When an ordered monolayer of the phosphonic acid C10H6F17O3P (R-PO(OH)2 → RPO3H* + H*, R = 1H,1H,2H,2H-perfluorodecyl, H* on a surface anion) on clean rutile TiO2(110) (1-molecule cell, 2.61 molecules/nm²) is calculated with rev-vdW-DF2 (remark: this kind of calculation missed its lab check; sensitive to the slab's thickness), the adlayer thickness from the outermost atom of the uncoated surface to that of the adsorbates, disregarding hydrogen is 10.9 angstrom.
When an ordered monolayer of the amine C8H19N (R-NH2 → RNH2*, R = octyl) on clean rutile GeO2(110) (3-molecule cell, 4.2 molecules/nm²) is calculated with rev-vdW-DF2 (remark: this kind of calculation missed its lab check; sensitive to the slab's thickness; not every molecule is bonded to the surface), the adlayer thickness from the outermost atom of the uncoated surface to that of the adsorbates, disregarding hydrogen is 9.4 angstrom.
We ran rev-vdW-DF2 on an ordered monolayer of the phosphonic acid C6H2F5O3P (R-PO(OH)2 → RPO3H* + ½ H2, R = pentafluorophenyl) on (110) face of bare molybdenum (2-molecule cell, 3.58 molecules/nm²) (remark: this kind of calculation missed its lab check) and found that its adlayer thickness from the outermost atom of the uncoated surface to that of the adsorbates, disregarding hydrogen is 8.6 angstrom.
When an ordered monolayer of the phosphonic acid C8H19O3P (R-PO(OH)2 → RPO3H* + H*, R = octyl, H* on a surface anion) on clean rutile SnO2(110) (2-molecule cell, 3.11 molecules/nm²) is calculated with rev-vdW-DF2 (remark: this kind of calculation missed its lab check; sensitive to the slab's thickness; a proton has passed between the heads, so the equation gives their average form), the adlayer thickness from the outermost atom of the uncoated surface to that of the adsorbates, disregarding hydrogen is 7.6 angstrom.
We ran rev-vdW-DF2 on an ordered monolayer of the carboxylic acid C13H26O2 (R-COOH → RCOO* + ½ H2, R = dodecyl) on (110) face of bare niobium (1-molecule cell, 4.34 molecules/nm²) (remark: this kind of calculation missed its lab check; a carboxylate has bent over, and binds through its carbon too) and found that its adlayer thickness from the outermost atom of the uncoated surface to that of the adsorbates, disregarding hydrogen is 14.0 angstrom.
We ran rev-vdW-DF2 on an ordered monolayer of the sulfonic acid C4H10O3S (R-SO3H → RSO3* + ½ H2, R = butyl) on clean TiN(100) (2-molecule cell, 4.48 molecules/nm²) (remark: this kind of calculation missed its lab check) and found that its adlayer thickness from the outermost atom of the uncoated surface to that of the adsorbates, disregarding hydrogen is 7.1 angstrom.
We ran rev-vdW-DF2 on an ordered monolayer of the thiol C10H5F17S (R-SH → RS* + ½ H2, R = 1H,1H,2H,2H-perfluorodecyl) on bare ZrN(100) (2.73 molecules per nm², 2 per cell) (remark: this kind of calculation missed its lab check) and found that its adlayer thickness from the outermost atom of the uncoated surface to that of the adsorbates, disregarding hydrogen is 12.2 angstrom.
We ran rev-vdW-DF2 on an ordered monolayer of the amine C12H27N (R-NH2 → RNH2*, R = dodecyl) on clean NiAl(110) (1-molecule cell, 4.33 molecules/nm²) (remark: this kind of calculation missed its lab check) and found that its adlayer thickness from the outermost atom of the uncoated surface to that of the adsorbates, disregarding hydrogen is 14.0 angstrom.
When an ordered monolayer of the phosphonic acid C10H6F17O3P (R-PO(OH)2 → RPO3* + H2, R = 1H,1H,2H,2H-perfluorodecyl) on (0001) face of bare cobalt (1-molecule cell, 2.72 molecules/nm²) is calculated with rev-vdW-DF2 (remark: this kind of calculation missed its lab check), the adlayer thickness from the outermost atom of the uncoated surface to that of the adsorbates, disregarding hydrogen is 13.1 angstrom.
We ran rev-vdW-DF2 on an ordered monolayer of the thiol C7H8S (R-SH → RS* + H*, R = benzyl, H* on a surface anion) on clean AlN(10-10) (2-molecule cell, 4.32 molecules/nm²) (remark: this kind of calculation missed its lab check) and found that its adlayer thickness from the outermost atom of the uncoated surface to that of the adsorbates, disregarding hydrogen is 7.0 angstrom.
When an ordered monolayer of the phosphonic acid C11H26NO3P (R-PO(OH)2 → RPO3H* + ½ H2, R = 11-aminoundecyl) on (111) face of bare iridium (2-molecule cell, 4.49 molecules/nm²) is calculated with rev-vdW-DF2 (remark: this kind of calculation missed its lab check), the adlayer thickness from the outermost atom of the uncoated surface to that of the adsorbates, disregarding hydrogen is 15.6 angstrom.
We ran rev-vdW-DF2 on an ordered monolayer of the phosphonic acid C2H7O3P (R-PO(OH)2 → RPO3H* + ½ H2, R = ethyl) on (111) face of bare platinum (1-molecule cell, 3.75 molecules/nm²) (remark: this kind of calculation missed its lab check) and found that its adlayer thickness from the outermost atom of the uncoated surface to that of the adsorbates, disregarding hydrogen is 4.5 angstrom.
We ran rev-vdW-DF2 on an ordered monolayer of the phosphonic acid C2H7O3P (R-PO(OH)2 → RPO3H* + ½ H2, R = ethyl) on bare Au(111) (4.58 molecules per nm², 1 per cell) (remark: this kind of calculation missed its lab check; without the herringbone reconstruction) and found that its adlayer thickness from the outermost atom of the uncoated surface to that of the adsorbates, disregarding hydrogen is 5.2 angstrom.
When an ordered monolayer of the phosphonic acid C6H7O3P (R-PO(OH)2 → RPO3H* + H*, R = phenyl, H* on a surface anion) on clean RuO2(110) (2-molecule cell, 5.1 molecules/nm²) is calculated with rev-vdW-DF2 (remark: this kind of calculation missed its lab check; r2SCAN+rVV10's magnetism here may be an artefact; not every molecule is bonded to the surface; protons moved, so the layer isn't quite the equation's product; without spin, though the layer may be magnetic), the adlayer thickness from the outermost atom of the uncoated surface to that of the adsorbates, disregarding hydrogen is 6.7 angstrom.
We ran rev-vdW-DF2 on an ordered monolayer of the thiol C6H5F9S (R-SH → RS* + ½ H2, R = 1H,1H,2H,2H-perfluorohexyl) on (110) face of bare tantalum (1-molecule cell, 3.26 molecules/nm²) (remark: this kind of calculation missed its lab check) and found that its adlayer thickness from the outermost atom of the uncoated surface to that of the adsorbates, disregarding hydrogen is 9.3 angstrom.
When an ordered monolayer of the phosphonic acid C4H11O3P (R-PO(OH)2 → RPO3H* + ½ H2, R = butyl) on bare RuAl(110) (3.19 molecules per nm², 2 per cell) is calculated with rev-vdW-DF2 (remark: this kind of calculation missed its lab check; r2SCAN+rVV10's magnetism here may be an artefact), the adlayer thickness from the outermost atom of the uncoated surface to that of the adsorbates, disregarding hydrogen is 5.7 angstrom.
When an ordered monolayer of the aminosilane C16H37NSi (O-H* + R-SiMe2(NMe2) → O-SiMe2R* + HNMe2, R = dodecyl) on 4H-polytype SiC(0001) with every topmost Si atom bearing one OH (1-molecule cell, 3.05 molecules/nm²) is calculated with rev-vdW-DF2 (remark: this kind of calculation missed its lab check; on the hexagonally stacked one of this polytype's two terraces; the reference surface relaxed to a lower form), the adlayer thickness from the outermost atom of the uncoated surface to that of the adsorbates, disregarding hydrogen is 12.3 angstrom.
We ran rev-vdW-DF2 on an ordered monolayer of the phosphonic acid C10H6F17O3P (R-PO(OH)2 → RPO3H* + ½ H2, R = 1H,1H,2H,2H-perfluorodecyl) on bare Pd(111) (2.54 molecules per nm², 1 per cell) (remark: this kind of calculation missed its lab check; r2SCAN+rVV10's magnetism here may be an artefact; without spin, though the layer may be magnetic) and found that its adlayer thickness from the outermost atom of the uncoated surface to that of the adsorbates, disregarding hydrogen is 12.0 angstrom.
We ran rev-vdW-DF2 on an ordered monolayer of the carboxylic acid C7HF5O2 (R-COOH → RCOO* + ½ H2, R = pentafluorophenyl) on (111) face of bare silver (2-molecule cell, 3.97 molecules/nm²) (remark: this kind of calculation missed its lab check) and found that its adlayer thickness from the outermost atom of the uncoated surface to that of the adsorbates, disregarding hydrogen is 7.9 angstrom.
When an ordered monolayer of the carboxylic acid C12H24O3 (R-COOH → RCOO* + ½ H2, R = 11-hydroxyundecyl) on (111) face of bare nickel (2-molecule cell, 5.5 molecules/nm²) is calculated with rev-vdW-DF2 (remark: this kind of calculation missed its lab check), the adlayer thickness from the outermost atom of the uncoated surface to that of the adsorbates, disregarding hydrogen is 16.4 angstrom.